Calculated properties

At the DFT (PBEsol) level, the Na3As-type Na3Sb(10-11) surface (8.3 Å film) shows an electron affinity of 2.5 eV. In experiments on Na3Sb (P63/mmc), the electron affinity is 2.1 eV.
At the r2SCAN+SOC level, rock-salt ThN shows an average DOS within approximately ±0.4 eV of the Fermi level of 0.439 states/eV per atom.